Simulation summary

* [Au(C2H7NO)(OH)] dissolved in water, linear, singlet, ligand bound by 1 amine N, protonated at alcohol O; ligand, in any protonation state: ethanolamine: B3LYP-D4/C-PCM with 12 explicit outer waters mean length of the Au–N bonds to the ligand's amine donors 2.068 angstrom, ⟨r(Au–OOH)⟩ 2.034 angstrom, H-bond count with outer waters (solute as donor) 2, number of H-bonds accepted by the solute from the outer waters 4